When Si_3≡Si• with added CH$_{3}$ near the interface of HfO$_{2}$ on Si(001) (interface 1 (HfO$_{2}$ on the upper Si(001) face), 0.6 Å into the Si) is calculated with HSE06 (remark: one site in one model; a nearby site is lower; a lower state of another sort isn't counted; the site was built around H, so may be tight; a lower structure may be missing; its depth differs with its charge; not checked against measurements), the binding energy relative to the gas-phase CH$_{3}$ radical (positive when bound), Fermi energy at the VBM of Si is 1.98 eV.